DFT results

DFT-r2SCAN gives amorphous gallium zinc oxide (Ga:Zn = 2:1 in atomic ratio) with interstitial hydrogen (averaged over O sites with 2 Ga + 2 Zn neighbours) (remark: a learned potential made the glass; not checked against measurements) an energy relative to the average O site (charge +1) of 0.11 eV.

ωB97M-V//ωB97X-D3(BJ) gives gaseous FeOCl (name: chlorooxoiron) (remark: the quartet is spin-contaminated, so the true gap may differ much; a ground state's spin is unsure) an electronic energy of the quartet relative to the sextet of 0.14 eV.

optB88-vdW//rev-vdW-DF2 gives CCHCHCHC(C)CC on Mo(321) (remark: the same calculation in rev-vdW-DF2 missed its lab check) a formation energy (against CH4(g) and H2(g)) of 7.15 eV.

a collision-limit estimate on r²SCAN-D4//PBE0-D3(BJ) predicts that the gas-phase reaction PF2 → PF + F (remark: not checked against measurements) has a log10 of an upper bound on the high-pressure rate constant in s⁻¹ (200 °C) of -38.4, a log10 of an upper bound on the high-pressure rate constant in s⁻¹ (300 °C) of -28.9 and a log10 of an upper bound on the high-pressure rate constant in s⁻¹ (400 °C) of -22.2.

LAK on r²SCAN geometries predicts that an O atom (bonded to 3 In and 1 Zn at 2.00 to 2.45 Å) in amorphous In-Ga-Zn oxide (In:Ga:Zn = 3:1:1) (defect-free, quenched sample 1) (remark: such values missed their lab check; a learned potential made the glass) has a quadrupole coupling C_Q of ¹⁷O of 2.19 MHz.

r²SCAN+rVV10 gives a single Cl atom on freestanding graphene with one N-substituted nanopore (six-carbon ring removed, all 6 rim C atoms replaced) (at its landing site) a distance from the sheet's mid-plane of 2.10 Å, a Bader charge of Cl of -0.22 e, a magnetic moment in the PAW sphere of Cl of 0.54 μB, a shortest distance from the guest Cl to the sheet's N of 2.42 Å, a largest displacement of an atom of the sheet of 0.09 Å and a net spin moment of 1 μB.

ωB97M-V//ωB97X-D3(BJ) predicts that gaseous AlH2(OtBu) (name: (tert-butoxo)dihydridoaluminium) has a O 2p share of the orbital emptied by vertical ionization of 47 %, a C 2p share of the orbital emptied by vertical ionization of 24 %, a H 1s share of the orbital emptied by vertical ionization of 23 % and a root-mean-square radius of the orbital emptied by vertical ionization of 2.0 Å.

CCSD(T)//PBE0-D3(BJ) gives the gas-phase reaction MoF5I → MoF5 + I a bond dissociation enthalpy at 298 K of 55.7 kJ/mol.

LAK ΔSCF on r²SCAN geometries predicts that an O atom (neighbours Ga at 1.88 Å (which has 5 O), Ga at 1.94 Å (5 O), Ga at 1.96 Å (5 O); 2.52 Å from the defect) at interstitial H (charge -1; as H on metal; nearest metals Ga at 1.6 Å, Ga at 2.1 Å, Ga at 2.8 Å, Ga at 2.8 Å and Ga at 3.5 Å) in amorphous Ga$_2$O$_3$ (remark: not checked against measurements; a learned potential made the glass; usually not the lowest form at this charge; without the cell's charged background, about 0.2 eV higher per unit of positive charge) has a core-level O 1s binding-energy shift (relative to its element's mean in the defect-free film) of -0.75 eV.

RPBE//rev-vdW-DF2 predicts that CH3CH2CH3 adsorbed on Si-terminated CoSi2(111) (remark: the same calculation in rev-vdW-DF2 missed its lab check) has an adsorption energy (negative if bound) of 0.15 eV and a formation energy (against CH4(g) and H2(g)) of 1.75 eV.

optB88-vdW//r²SCAN+rVV10 gives the reaction O-[C3H9Si]* + MoCl5 → O-MoCl4* + [C3H9Si]Cl at a full inhibitor layer of (dimethylamino)trimethylsilane (bound by SiMe3(NMe2) + H* → SiC3H9* + C2H7N; 3.0 per nm²) on hydroxylated monoclinic ZrO$_2$($\bar{1}$11) with 4.5 bridging OH nm⁻² (in-plane cell area 1.33 nm²) (remark: not checked against measurements; a higher saddle may lie on the way; a surface atom is drawn up, over an unknown barrier; an unconfirmed saddle; other bonds change too) a transition-state energy (relative to the separated reactants) of 0.09 eV and an activation barrier (from the adsorbed state) of 0.65 eV.

r²SCAN+rVV10 predicts that the reaction HCl(g) → Cl(surface) + 1/2 H2(g) on initially bare Al(111), after adsorbing 4.8 Cl per nm² (0.83 nm² cell) (remark: this method missed its lab check; a rebuilt layer, which a real surface needn't reach) has a mean reaction energy (from zero up to this coverage) of -1.31 eV.

r²SCAN ΔSCF on r²SCAN+rVV10 geometries predicts that a surface O atom (bonded to Si, and to W of the adsorbate; 0.4 Å below the adsorbate-free surface's top heavy atom; one of 3 alike) beside the adsorbed product of the step O-H* + (O)2WF4* → (O)3WF3* + HF (earlier: WF6 binds at O-H and loses F as HF, then the grafted group loses F as HF to another O-H) on amorphous SiO$_2$ bearing 4.1 OH groups per square nanometer (0.69 nm⁻² coverage) (remark: its lab check passed, but had no case like this; one small patch, and a learned potential made the glass; the surface is metastable, as it has a lower form; the product may have lower forms) has a core-level O 1s binding energy (from the vacuum level of the adsorbate-free surface, calibrated to one measured line) of 537.77 eV, a core-level O 1s binding-energy shift (relative to the substrate's own line) of -0.43 eV, an initial-state part of the O 1s shift (relative to the substrate's own line) of 0.39 eV and a final-state (screening) part of the O 1s shift (relative to the substrate's own line) of -0.82 eV.

DFT-r2SCAN gives Ar$_{i}$ diffusion in Cu (Fm$\bar{3}$m) (at the energy minimum Ar displaces one Cu atom and sits on its lattice site) (remark: not checked against measurements; the small cell strains the interstitial, raising its energy; the small cell strains the saddle, raising its energy; reaching this path from the most stable site may cost more) a migration barrier for diffusion in three dimensions (without zero-point energy) of 0.43 eV and a migration barrier for diffusion in three dimensions (with zero-point energy) of 0.44 eV.

DFT-r2SCAN gives an In atom (neighbours O at 2.06, 2.15, 2.17, 2.18, 2.42 and 2.50 Å; nearest metal In at 3.11 Å; 3.95 Å from the defect) at an O vacancy (charge +1; the missing O was bonded to 2 In, 1 Ga and 1 Zn; nearest metals Ga at 1.5 Å, Zn at 2.0 Å, In at 2.1 Å, In at 2.6 Å and Zn at 3.3 Å) in amorphous InGaZnO$_4$ generated with a cooling rate of 3 K/ps (remark: not checked against measurements; a learned potential made the glass; this method's Ga and In couplings were 30 to 70% too small in two measured radicals; the isotropic part lacks core polarization; this form is never the stable one in HSE06) an isotropic ¹¹⁵In hyperfine coupling of 104 MHz, a principal ¹¹⁵In hyperfine value (smallest in size) of 100 MHz, a principal ¹¹⁵In hyperfine value (middle in size) of 101 MHz and a principal ¹¹⁵In hyperfine value (largest in size) of 111 MHz.

r²SCAN+rVV10 predicts that the reaction O-H* + Hf(NMe2)4 → O-Hf(NMe2)3* + HNMe2 (first ligand exchange) on β-Si$_3$N$_4$ (0001) surface with OH and NH densities of 6.0 and 6.0 nm⁻², respectively (in-plane supercell area 1.50 nm²) (remark: not checked against measurements) has an adsorption energy before reaction (negative if bound) of -0.90 eV, a reaction energy (from the separated reactants to the separated products) of -1.56 eV, a reaction energy (from the separated reactants to the adsorbed products, before desorption) of -2.01 eV and a desorption energy of the gaseous product of 0.45 eV.